Calculated properties

[HSE06] Cu3Au-type Ir₃Ti, -2% biaxial strain parallel to (111): electronic DOS in a window of about ±0.2 eV centered on the Fermi energy = 0.472 states/eV per atom, mean magnitude of the group velocity on the Fermi surface = 5.949 10⁵ m/s, total energy per atom referenced to zero strain = 29.91 meV/atom, avg. in-plane stress (+ = tension) = -17.86 GPa
[PBEsol] tetragonal AgCu in #141: electronic DOS in a window of about ±0.2 eV centered on the Fermi energy = 0.282 states/eV per atom, mean magnitude of the group velocity on the Fermi surface = 12.08 10⁵ m/s, modulus of rigidity (Hill average) = 26.26 GPa, E_Hill = 74.10 GPa, C11 = 148.6 GPa, C12 = 142.9 GPa